Computed values

According to HSE06 on r2SCAN+rVV10 geometries, an unsupported (100) nanosheet comprising 2 cationic layers of orthorhombic Pbcn-HfO2 (bare slab, Miller indices for a 4.9 × 5.7 × 5.2 Å cell) (remark: not checked against measurements; the film left that phase as it relaxed, and what it became depends on the search; the k-mesh can miss a band edge) has an ionization energy averaged over both surfaces of 7.30 eV, an electron affinity referenced to the mean vacuum level of the two surfaces of 1.80 eV and a theoretical VBM–CBM gap (counting any surface states) of 5.49 eV.

According to one-shot HSE06 on r2SCAN+rVV10 orbitals and geometries, a free-standing (110) film of 10 cation layers cut from rock salt (Fm-3m) MgO (bare) (remark: not checked against measurements; the k-mesh can miss a band edge) has an ionization energy averaged over both surfaces of 5.70 eV, an electron affinity referenced to the mean vacuum level of the two surfaces of 2.11 eV and a theoretical VBM–CBM gap (counting any surface states) of 3.59 eV.

According to HSE06 on r2SCAN+rVV10 geometries, a free-standing (010) film of 3 cation layers cut from polar orthorhombic (Pca21) ZrO2 (polar axis c, bare) (remark: this method missed its lab check; it may have no barrier to the lower form; only metastable; the k-mesh can miss a band edge) has an ionisation energy I from bulk Ev at the face with higher E_vac of 8.58 eV and an E_vac − E_VBM(bulk) on the side with the lower vacuum level of 8.23 eV.

At the HSE06 on r2SCAN+rVV10 geometries level, an unsupported 8-cation-layer Hf0.5Zr0.5O2 (-101) slab cleaved from the monoclinic P21/c phase (ordered in alternate Hf and Zr planes, lattice relaxed in the film plane, areas from the initial cut, zero adsorbate coverage) (remark: not checked against measurements; the k-mesh can miss a band edge) shows an ionization energy averaged over both surfaces of 7.61 eV, an electron affinity referenced to the mean vacuum level of the two surfaces of 1.86 eV and a theoretical VBM–CBM gap (counting any surface states) of 5.75 eV.

At the r2SCAN+rVV10 level, an isolated slab of 5 cation layers cleaved from bulk brookite TiO2 parallel to (001) (bare slab, Miller indices for a 9.2 × 5.4 × 5.1 Å cell) (remark: the same calculation in HSE06 missed its lab check; the k-mesh can miss a band edge) shows a depth of the bulk valence band maximum below the average of the two surface vacuum levels of 7.48 eV.